When Y2CS (space group R3m, No. 160) (ε_biax = -1.5% in the (11-20) plane) is calculated with PBEsol0, the theoretical band gap is 1.6 eV. We ran GGA-PBEsol on AlBNP (space group Pmc2_1, No. 26) and found that its theoretical band gap is 0.7 eV.